Crystal & Symmetry & Case & Method & Result \\
\hline
Ca2Nb2O7 & Fd-3m & Zr substituting for Nb, 1 in 8 & DFT-PBEsol & maximum local spin moment 0.192 μ_B \\
(110)-oriented CdHgTe$_2$ surface & Pmc2$_1$, No. 26 & 8.0 Å film & DFT-HSE06 & CBM depth below vacuum 3.89 eV \\
GaAlP$_2$ & R3m, No. 160 & - & DFT-PBE & cell volume per atom 20.9 A^3/atom \\
Na$_2$HCl & R$\bar{3}$m, No. 166 & Te atom occupying a Cl lattice site, under -0.8% of biaxial strain in the (0001) plane ({111} on the underlying cubic axes), 1 in 7 & SCAN & M$_{tot}$ per cell 1 μ_B; maximum local spin moment 0.353 μ_B \\